Calculated properties

crystal & symmetry & system & experimental value & functional & remark & result \\
\hline
Ag2 Au9 Sr3 & C2/m & - & - & GGA-PBEsol & - & density of states within about 0.4 eV of the Fermi level 0.295 states/eV per atom \\
C2 N3 Nb4 V1 & P3m1 & - & - & r²SCAN & - & lattice constant a 2.959 Å; lattice constant c 14.09 Å \\
S4 Sc1 Tl5 & C2/m & 2D form, 2 layers & - & r²SCAN+rVV10 & - & electron affinity 3.79 eV \\
Al1 Zn4 & - & (10$\bar{1}$1) slab, about 10 Å thick ({733} on the underlying cubic axes), with Li for the outermost Zn & - & HSE06 & - & calculated band gap 0.00 eV \\
HfW2TiSi4 & Pm & Sc substituting for Ti, 1 in 4 & - & r²SCAN & - & lattice constant a 4.893 Å; lattice constant b 4.010 Å; lattice constant c 6.182 Å; mean distance from the doped site to its 7 nearest neighbours 2.722 Å; change in volume per atom 0.991 % \\
RbSbF3Br & P-1 & (010) surface, 20.4 Å film & - & SOGGA & - & calculated smallest direct gap 3.745 eV \\
Ca1 Pd3 Sb4 Sr2 & P$\bar{4}$m2 & - & - & SOGGA11 & - & density of states within about 0.4 eV of the Fermi level 0.415 states/eV per atom \\
Hg2Al3GaSe4Te4 & C2 & - & - & PET-OMAD-S (machine-learned potential) & - & bulk modulus 32 GPa \\
O1 Zn1 & P3m1 & $\mathrm{Ga_{Zn}}$ center (site 6 of 6), 1 in 18 & undoped O1 Zn1 (phase not stated): band gap = 3.35 eV (bulk literature value) & AM05 & - & calculated widest gap near the Fermi level 0.561 eV; calculated gap between filled and empty levels 0.000 eV \\
Co3 Fe1 Ge1 & Cmcm & (001)-oriented surface, 7.9 Å film & - & HSE03 & - & density of states within about 0.2 eV of the Fermi level 0.295 states/eV per atom; spin polarisation near the Fermi level 0.30 %; largest spin moment on one atom 3.358 μB \\
Ni7 Pd1 Sb4 Zr4 & P$\bar{6}$m2 & close pair & - & GGA-PBEsol & - & density of states within about 0.4 eV of the Fermi level 0.605 states/eV per atom; interaction energy of the pair (negative for attraction) 0.003 eV \\
Au1 Ba1 Ga1 Zn2 & I4mm & neutral $\mathrm{Ga_{i}}$ center, 25-atom cell & - & HSE06 & - & density of states within about 0.4 eV of the Fermi level 0.347 states/eV per atom \\
Heusler MnCo$_2$Si & - & $\mathrm{Zr_{Co}}$ center, 1 in 16 & - & GGA-PBEsol & - & density of states within about 0.4 eV of the Fermi level 0.498 states/eV per atom; spin polarisation near the Fermi level 22.26 %; net spin moment of the cell 37.18 μB; largest spin moment on one atom 2.893 μB \\
Cs1 F2 & I4/mmm & (001)-oriented surface, 17.8 Å film & - & r²SCAN+SOC & - & density of states within about 0.2 eV of the Fermi level 0.478 states/eV per atom \\
TaTi2Ni3Al18 & C2 & - & - & SevenNet-l3i5 (machine-learned potential) & doubtful: it relaxed to a cell whose proportions differ from the given one's by over 8% & volume 15.3 Å³/atom \\
Ge1 Sb2 Ti5 & I4/mcm & (101)-oriented surface, 11.5 Å film & - & r²SCAN+D3(BJ)-ATM & - & work function 3.89 eV \\
Ca1 F2 & Fm$\bar{3}$m & (311)-oriented surface, 9.8 Å film & Ca1 F2 (Fm-3m): ionisation energy = 11.96 eV (printed as work function, counted from valence band top) & LDA & - & ionization energy 7.77 eV \\
C3 N3 Nb1 Ti5 & P3m1 & neutral $\mathrm{V_{Ti}}$ center (site 4 of 5), 48-atom cell & - & HSE06 & - & density of states within about 0.4 eV of the Fermi level 0.249 states/eV per atom \\
CdInAsS & R3m & Cu substituting for Cd, 1 in 7 & - & r²SCAN & - & substitution energy 1.57 eV \\
Al4 Cu1 Ir3 La2 & C222 & neutral $\mathrm{Cu_{Al}}$ center (site 1 of 3), 30-atom cell, from the pure elements & - & GGA-PBEsol & - & formation energy 1.32 eV \\
As3 Cs4 Mg2 P1 Pb2 & Fmm2 & - & - & HSE06 & - & calculated band gap 0.00 eV \\
Sc4ZrNi2Bi & Fmmm & Mg substituting for Bi, 1 in 4 & - & r²SCAN & - & substitution energy 2.24 eV \\
Ba2 Ge2 Mg1 Zn1 & C2/m & - & - & HSEsol & doubtful: it includes the strain energy of another functional's geometry & energy of mixing from BaZnGe and BaMgGe in the P63/mmc structure 13.46 meV/atom \\
Mg3CdZn3O7 & Cm & neutral O vacancy (site 1 of 7), 28-atom cell & - & HSE06 & - & calculated widest gap near the Fermi level 2.529 eV; calculated gap between filled and empty levels 2.529 eV \\
Ag3 Pd4 & I4/mmm & - & - & HSE06 & - & density of states within about 0.2 eV of the Fermi level 0.380 states/eV per atom \\
Ge1 Mg2 O6 Si1 & C2/m & - & - & HSE06 & - & calculated band gap 5.73 eV \\
Nb1 Sn1 & Cmcm & - & - & MS-PBEl & - & density of states within about 0.4 eV of the Fermi level 0.553 states/eV per atom \\
Co1 Fe1 Ni3 & I4mm & (100)-oriented surface, 3.7 Å film & - & PET-OMat-S (machine-learned potential) & - & surface energy 2.42 J/m2 \\
Al2 Ga2 Mn3 & - & (100) slab, about 8 Å thick (on the ordered crystal's own axes), with In for the outermost Al & - & GGA-PBEsol & - & calculated band gap 0.00 eV \\
Cd1 Se3 Zn2 & Cc & (010)-oriented surface, 18.4 Å film & - & MACE-MPA-0+D3(BJ) (machine-learned potential) & - & surface energy 0.51 J/m2 \\
Ni7Al & I4/mmm & - & - & GGA-PBEsol & - & transverse speed of sound in a polycrystal 3.429 km/s; elastic Debye temperature 518.7 K \\
S4 Se1 Zn5 & I$\bar{4}$ & - & - & revM11 & - & calculated band gap 7.80 eV \\